Simulation summary

At the DFT (PBEsol) level, In2TeS5 in P1 (remark: doubtful) shows a hole mass (harmonic mean over directions) of 1.819 m_e.

At the r2SCAN meta-GGA level, MgCd4S2Se3 in Imm2 (+1.5% (001) biaxial strain) shows an energy relative to the unstrained cell of 1.625 meV/atom and a mean in-plane stress, positive in tension of 0.634 GPa.

At the HLE17 level, Sc2TiGeO7 in Cm shows a theoretical band gap of 4.08 eV.

According to evGW0@r²SCAN, Cd2ZnSTe2 in Imm2 has a theoretical band gap of 1.55 eV.

At the HSE06 hybrid DFT level, Y2ZrP3 in I4/mmm shows a density of states within about 0.2 eV of the Fermi level of 0.228 states/eV per atom, a shear modulus (Hill average) of 75.08 GPa, a Young's modulus (Hill average) of 182.7 GPa, an elastic constant C11 of 200.0 GPa, an elastic constant C12 of 90.48 GPa and an elastic constant C13 of 30.93 GPa.

At the HSE06 hybrid DFT level, TiIrRhAl in I-4m2 shows a density of states within about 0.2 eV of the Fermi level of 0.198 states/eV per atom, a mean Fermi velocity of 8.190 10⁵ m/s, a shear modulus (Hill average) of 131.6 GPa, a Young's modulus (Hill average) of 334.0 GPa, an elastic constant C11 of 383.9 GPa and an elastic constant C12 of 173.7 GPa.

At the DFT (PBEsol) level, roquesite (CuInS2) (-1% (100) biaxial strain) shows a lowest optical phonon at the zone centre (negative if imaginary) of 70.76 cm⁻¹.

At the vdW-DF3-opt2 level, scrutinyite (PbO2) (under uniaxial strain of +1% in the [100] direction, other dimensions fixed) shows a theoretical band gap of 0.00 eV. In the lab, unstrained PbO2 (β, P42/mnm) shows an optical gap of 1.7 eV.

At the SevenNet-l3i5 (machine-learned potential) level, Ag5Si in P-62m shows a shear modulus (Hill average) of 8.64 GPa, a Young's modulus (Hill average) of 25.14 GPa, an elastic constant C11 of 109.4 GPa, an elastic constant C12 of 86.56 GPa, an elastic constant C13 of 78.35 GPa and an elastic constant C33 of 121.0 GPa.

At the sX-LDA level, MgC2 in P42/mnm (+0.8% biaxial strain in the (110) plane) shows a theoretical smallest direct gap of 3.565 eV.

At the DFT (PBEsol) level, Ta3Al2Si4 in C2 shows a resistivity at 300 K of 12.6 μΩ cm.

According to optB88-vdW, B20 NiSi has a lowest optical phonon at the zone centre (negative if imaginary) of 127.2 cm⁻¹.

At the vdW-DF2 level, MoWO3 in R3c (remark: doubtful: it includes the strain energy of another functional's geometry) shows an energy of mixing from Mo2O3 and W2O3 in the R-3c structure of -12.81 meV/atom.

At the rev-vdW-DF2 level, HfS2 in R-3m shows a lowest optical phonon at the zone centre (negative if imaginary) of 141.6 cm⁻¹.

According to vdW-DF3-opt1, CsLiCu2Br4 in I222 (uniaxial strain ∥ [100]: +0.5%) has a volume of 29.7 Å³ per atom.

At the WC level, Cu2Sn in Fm-3m shows a formation energy of 0.41 eV per atom.

At the PET-OMAD-S (machine-learned potential) level, GeSi5 in Cmc21 shows an elastic Debye temperature of 468.2 K.

At the DFT-LDA level, Ag2HgGeTe4 in I-4 (-0.75% (001) biaxial strain) shows an energy relative to the unstrained cell of 0.493 meV/atom and a mean in-plane stress, positive in tension of -0.339 GPa.

At the r2SCAN meta-GGA level, L11 AuCu shows a density of states within about 0.2 eV of the Fermi level of 0.291 states/eV per atom, a mean Fermi velocity of 11.70 10⁵ m/s, a Drude plasma energy (mean over directions) of 8.673 eV, a Drude plasma energy (in the basal plane) of 8.725 eV, a Drude plasma energy (along c) of 8.568 eV and a resistivity times mean free path, ρλ (mean over directions) of 8.047 10⁻¹⁶ Ω m².

According to r²SCAN+SOC, LaScAl2 in P4/mmm has a theoretical band gap of 0.00 eV.

According to PET-MAD-S 1.6 (machine-learned potential), La3ZnIn2 in P4/mmm (+1.5% (001) biaxial strain) has an energy relative to the unstrained cell of 0.660 meV/atom and a mean in-plane stress, positive in tension of 0.259 GPa.

According to DFT (PBEsol), SnGe3Te8 in P-4 (remark: doubtful) has a lattice constant a of 5.950 Å.

At the HSE06+D3(BJ) level, RbTaOI3Br in P1 shows a volume of 30.7 Å³ per atom.

At the r2SCAN meta-GGA level, scheelite-type LuVO4 in I41/a shows a lattice constant a of 4.970 Å, a lattice constant c of 10.99 Å, a density of 7.093 g/cm³ and a mean distance to the nearest neighbour of 1.820 Å. In the lab, LuVO4 (zircon type, I41/amd) shows a density of 6.23 g/cm³.

According to PET-MAD-S 1.6 (machine-learned potential), TlCdRhI6 in P312 has a volume of 39.8 Å³ per atom.

According to r2SCAN meta-GGA, V4GaGe in P4/mmm (+2% (001) biaxial strain) has a lattice constant a of 3.216 Å, a lattice constant c of 8.078 Å, a density of 6.880 g/cm³, a mean distance to the nearest neighbour of 2.612 Å, a shortest distance from V to its first shell of neighbours of 2.595 Å and a longest distance from V to its first shell of neighbours of 3.216 Å.

At the r2SCAN meta-GGA level, Y2Co2RhSn in C2/m (remark: doubtful: it relaxed to a cell whose proportions differ from the given one's by over 8%) shows a net magnetic moment of 0.45 μB per atom.

At the DFT (PBEsol) level, NaBTiO4 in I-4 (remark: doubtful) shows a hole mass (harmonic mean over directions) of 3.354 m_e.

At the TASK level, CsAsN2 in Fd-3m shows a theoretical band gap of 1.02 eV.

According to HSE06 hybrid DFT, Hf2Pd3Ag in P4mm (uniaxial strain ∥ [001]: +1%) has a density of states within about 0.2 eV of the Fermi level of 0.277 states/eV per atom, an energy relative to the unstrained cell of 1.059 meV/atom and a uniaxial stress, positive in tension of 1.814 GPa.

At the DFT (PBEsol) level, Al2GeTe in I-42d shows an elastic Debye temperature of 298.7 K.

According to rSCAN, Li2Mg2AsP in P-4m2 (superlattice period 1 + 1) has a formation energy of -0.90 eV per atom.